Calculated properties

Within DFT (r2SCAN), the (010) surface of Ga5As3Se3 (Cm) is found to have a surface energy of 0.56 J/m².